| compound | case | method | remark | result |
|---|---|---|---|---|
| alpha-cristobalite SiO$_2$ (101) surface carrying 4.9 × 10¹⁴ single silanols/cm² | band of the rock of CH3 bonded to C (the higher in wavenumber of 2 such; 2 modes per cell) at the reacting site after the step O-H* + Hf(MeCp)2Me(OMe) → O-Hf(MeCp)2Me* + MeOH, cell area 1.6 nm² | DFT (PBEsol) | not checked against measurements; the product may have lower forms; rough, from few k-points | IR band intensity per simulation cell (sum over both field directions parallel to the surface) 16 km/mol |
| clean Ru(0001) | band of the Ru-C stretch of C bonded to O and Ru (2 modes per cell) at the reacting site after the step W(CO)5* → W(CO)4* + CO* (earlier: W(CO)6 dissociates at its bond to CO), cell area 1.0 nm² | DFT (PBEsol) | not checked against measurements; the product may have lower forms | out-of-plane IR intensity per cell 0.9 km/mol |
| otherwise hydrogen-terminated Si(111) surface | band of the Si-H stretch of SiH bonded to three Si (one mode per cell) at the reacting site after the step SiH4(g) → SiH3* + H* (at two neighbouring top atoms (bare Si and bare Si)), cell area 1.2 nm² | r²SCAN+rVV10 | not checked against measurements; the product may have lower forms | out-of-plane IR intensity per cell 11 km/mol |
| amorphous InGaZnO4 with 6.9 OH per nm² | band of the skeletal bend at Al bonded to C and three O (the lower in wavenumber of 2 such; 2 modes per cell) at the reacting site before the step O-AlMe(OiPr)* + H2O → O-Al(OH)(OiPr)* + CH4 (earlier: AlMe2(OiPr) monomer binds at O-H and loses Me as CH4), 1.2 nm² cell | rev-vdW-DF2 | not checked against measurements; one small patch, and a learned potential made the glass | out-of-plane IR intensity per cell 10 km/mol |
| Ge(100)-(2×1), with one H on each dimer atom | band of the rock of CH3 bonded to N (mixed with the rock of CH3 bonded to C; the lower in wavenumber of 2 such; 4 modes per cell) at the reacting site after the step Ge-H* + Hf(NEtMe)4 → Ge-Hf(NEtMe)3* + HNEtMe, 1.3 nm² cell | rev-vdW-DF2 | not checked against measurements; the product may have lower forms | out-of-plane IR intensity per cell 0.9 km/mol |
| NH$_2$/NH-terminated β-Si$_3$N$_4$(0001) (6.0 NH$_2$ nm⁻², 6.0 NH nm⁻²) | band of the Si-N stretch of NH2 bonded to Si (2 modes per cell) at the reacting site after the step N-H* + Si(nPr)Cl3 → N-Si(nPr)Cl2* + HCl, cell area 1.5 nm² | rev-vdW-DF2 | not checked against measurements; the product may have lower forms | out-of-plane IR intensity per cell 27 km/mol |
| clean W(110) | band of the rock of CH2 bonded to C and S (mixed with the rock of CH3 bonded to C; one mode per cell) at the reacting site after the step EtSH → SEt* + H* (EtSH dissociates at a bond to H), cell area 1.1 nm² | rev-vdW-DF2 | not checked against measurements; the product may have lower forms | out-of-plane IR intensity per cell 0.0 km/mol |
| clean alpha-Al$_2$O$_3$ (0001) | band of the symmetric N-C stretch of CH3 bonded to N (the lower in wavenumber of 2 such; one mode per cell) at the reacting site after the step SiMe2(NMe2)2 → SiMe2(NMe2)* + NMe2*, cell area 1.4 nm² | rev-vdW-DF2 | not checked against measurements; other bonds also changed, which the equation doesn't show; the product may have lower forms | out-of-plane IR intensity per cell 26 km/mol |
| p(2×2)-O on Ir(111) at a quarter monolayer in fcc hollows | band of the C-C stretch of CH bonded to two C and Pt (mixed with the bend of CH bonded to two C and Pt; the higher in wavenumber of 2 such; one mode per cell) at the reacting site after the step Pt(MeCp)Me3 → C9H15Pt* + H* (Pt(MeCp)Me3 dissociates at a C-H bond of the ring's methyl), cell area 1.0 nm² | DFT (PBEsol) | not checked against measurements; the product may have lower forms | out-of-plane IR intensity per cell 3.1 km/mol |
| hydroxylated monoclinic HfO2(-111), with 2.3 terminal OH and 2.3 bridging OH per nm² | band of the O-H stretch of weakly hydrogen-bonded OH bonded to Hf (one mode per cell) at the reacting site after the step O-H* + RuCp2 → O-Ru(C5H5)* + CpH, 1.3 nm² cell | DFT (PBEsol) | not checked against measurements; the product may have lower forms; rough, from few k-points | IR band intensity per simulation cell (sum over both field directions parallel to the surface) 280 km/mol |
| AlN(10-10), with one OH on each top Al and one H on each top N | band of the Al-O stretch of OH bonded to Al and Hf (one mode per cell) at the reacting site after the step O-H* + Hf(NMe2)4 → O-Hf(NMe2)3* + HNMe2, 0.9 nm² cell | r²SCAN+rVV10 | not checked against measurements; noisy force constants; the product may have lower forms | out-of-plane IR intensity per cell 33 km/mol |
| bare monoclinic ZrO2(-111) | band of the Zr-O stretch of O bonded to Mo and Zr (mixed with the Mo-O stretch of O bonded to Mo and three Zr; Mo-Cl stretch of Cl bonded to Mo; one mode per cell) at the reacting site after the step MoO2Cl2 → MoO2Cl* + Cl*, 1.3 nm² cell | DFT (PBEsol) | not checked against measurements; the product may have lower forms; rough, from few k-points | IR band intensity per simulation cell (sum over both field directions parallel to the surface) 21 km/mol |
| Si$_{0.5}$Ge$_{0.5}$(100), with OH on each dimer's Si and H on its Ge, on alternate sides of the row | band of the symmetric Si-C stretch of CH3 bonded to Si (mixed with the symmetric Si-O stretch of O bonded to two Si; the higher in wavenumber of 2 such; one mode per cell) at the reacting site after the step O-H* + SiMe3(NMe2) → O-SiMe3* + HNMe2, cell area 1.2 nm² | r²SCAN+rVV10 | not checked against measurements; one random arrangement of the alloy; the product may have lower forms | out-of-plane IR intensity per cell 0.4 km/mol |